Calculated properties

Task: estimate the r2SCAN+rVV10 result for the (0001) surface of Y5Ge3C [P63/mcm].
Answer: surface energy 1.24 J/m²

Q: What does DFT-r2SCAN give for the (102) surface plane of Y4C5 [No. 10]?
A: The surface energy is 1.34 J/m².

Task: estimate the r2SCAN+rVV10 result for the (01-12) surface plane of HgSn2As2 [No. 166].
Answer: surface energy 0.53 J/m²

Q: What does DFT-r2SCAN give for the (101) surface of NaBaBO3 [C2/m]?
A: The surface energy is 0.67 J/m².